Compound	Space group	Case	Theory	Remark	Result	experiment
Hf<sub>2</sub>ZrTiSi<sub>8</sub>	C222, No. 21	neutral Zr<sub>Hf</sub> defect, 24-atom cell, μ<sub>i</sub> = μ<sub>i</sub>(pure element)	DFT (LDA)	doubtful: it includes the strain energy of another functional's geometry	formation energy E<sub>f</sub> -0.2 eV	-
LaPtGe<sub>2</sub>(001) surface	Cmcm, No. 63	4.4-Å-thick slab	SG4	-	E<sub>vac</sub> − E<sub>F</sub> 3.9 eV	-
ScIrGa2	Cmcm	(110) surface, 3.8 Å film	DFT-PBEsol	-	surface energy γ 1.7 J/m²	-
AgZn2AlSe4	I-42m	-	DFT-PBEsol	-	compression modulus 64 GPa	-
Ag<sub>2</sub>SbAlTe<sub>4</sub>	I-4, No. 82	Zn<sub>Ag</sub> defect (site 2 of 2), 1 of 10 replaced	r2SCAN+rVV10	doubtful: it relaxed to a cell whose proportions differ from the given one's by over 8%	total magnetic moment per cell 1 μ_B; highest spin moment of any atom 0.335 μ_B	-
rock-salt BaO	Fm-3m	Gd substituting for Ba, 1 in 16	hybrid DFT (HSE06)	-	theoretical largest energy gap near the Fermi level 3.108 eV; theoretical ε(lowest unoccupied) − ε(highest occupied) 0.000 eV	undoped BaO (Fm-3m): band gap = 4.2 eV (single crystal)
MgHgZnCdS<sub>4</sub>	Pm, No. 6	-	DFT (r2SCAN)	-	E<sub>form</sub> -0.9 eV atom⁻¹	-
Pb7S2Se3Te2	P-1	O substituting for Se (site 1 of 2), 1 in 6	hybrid DFT (HSE06)	-	theoretical largest energy gap near the Fermi level 1.079 eV; theoretical ε(lowest unoccupied) − ε(highest occupied) 1.079 eV	-
Y<sub>2</sub>Zn<sub>6</sub>Ge<sub>3</sub>	P31m, No. 157	neutral Ge<sub>i</sub> defect, 33-atom cell, μ<sub>i</sub> = μ<sub>i</sub>(pure element)	DFT (r2SCAN)	-	formation energy E<sub>f</sub> 3.0 eV	-
Cu<sub>2</sub>AlGaBr<sub>8</sub>	C2, No. 5	-	evGW0@r2SCAN	-	theoretical bandgap 4.1 eV	-
Mg<sub>2</sub>Pd<sub>3</sub>Sb(10-10) surface	P-3m1, No. 164	3.9-Å-thick slab	DFT-PBEsol	-	E<sub>vac</sub> − E<sub>F</sub> 4.0 eV	-
RbK2Ag3C6	#12	-	hybrid DFT (HSE06)	-	theoretical bandgap 3.4 eV	-
orthorhombic barium orthosilicate	Pnma, No. 62	Cr<sub>Si</sub> defect, 1 of 4 replaced	hybrid DFT (HSE06)	-	substitution energy E<sub>sub</sub> 3.6 eV	-
Hf<sub>4</sub>S<sub>5</sub>Se<sub>3</sub>	P3m1, No. 156	neutral V<sub>Se</sub> defect (site 1 of 3), 36-atom supercell	TASK	-	total magnetic moment per cell 1.935 μ_B; highest spin moment of any atom 0.439 μ_B	-
PtSTe	C2/m, No. 12	neutral V<sub>Pt</sub> defect, 36-atom cell, μ<sub>i</sub> = μ<sub>i</sub>(pure element)	MACE-MPA-0 (machine-learned potential)	doubtful: it includes the strain energy of another functional's geometry	formation energy E<sub>f</sub> 2.2 eV	-
BaMgS<sub>2</sub>(100) surface	Pnma, No. 62	14.3-Å-thick slab	DFT-PBEsol	-	valence band maximum below the vacuum level 5.0 eV	-
Al7As5Sb2	R3m	Ge substituting for Al (site 7 of 7), 1 in 21	hybrid DFT (HSE06)	doubtful	theoretical largest energy gap near the Fermi level 0.218 eV; total magnetic moment per cell 0.500 μ_B; highest spin moment of any atom 0.062 μ_B	-
YFe<sub>2</sub>SiP	I4mm, No. 107	Pt<sub>Fe</sub> defect, 1 of 10 replaced	MGGAC	-	density of states within about 0.4 eV of the Fermi energy 0.462 states/eV per atom	-
V<sub>2</sub>MoMn	P4/mmm, No. 123	Cu<sub>Mn</sub> defect, 1 of 8 replaced	DFT (r2SCAN)	-	density of states within about 0.4 eV of the Fermi energy 0.658 states/eV per atom	-
germanium(IV) sulfide	P4<sub>2</sub>/nmc, No. 137	Co<sub>Ge</sub> defect, 1 of 8 replaced	r2SCAN+D3(BJ)	-	lattice constant a 3.461 Å; unit-cell parameter c 10.93 Å; average distance from the dopant site to its 4 nearest neighbors 2.161 Å; ΔV/V (per-atom volumes) -1.121 %	-
Ti<sub>3</sub>NbMn<sub>4</sub>	Pmmm, No. 47	W<sub>Ti</sub> defect (14-fold site), 1 of 12 replaced	HSEsol	-	density of states within about 0.4 eV of the Fermi energy 0.714 states/eV per atom	-
Pb<sub>7</sub>S<sub>5</sub>SeTe	Imm2, No. 44	neutral Se<sub>i</sub> defect, 28-atom supercell	hybrid DFT (HSE06)	doubtful: the cell may not be fully relaxed	theoretical ε(lowest unoccupied) − ε(highest occupied) 0.000 eV	-
CoPd3	P4/mmm	(110) surface, 7.6 Å film	hybrid DFT (HSE06)	-	density of states within about 0.2 eV of the Fermi energy 0.272 states/eV per atom; spin polarization near the Fermi level -17.28 %; highest spin moment of any atom 2.579 μ_B	-
ZrCo3Si2	P6/mmm	Ge substituting for Si, 1 in 12	DFT-PBEsol	-	density of states within about 0.4 eV of the Fermi energy 0.692 states/eV per atom	-